- TiTaMn4 in F-43m: SevenNet-0 (machine-learned potential) lowest optical-branch frequency at the BZ center (negative for an imaginary mode) 75.56 cm-1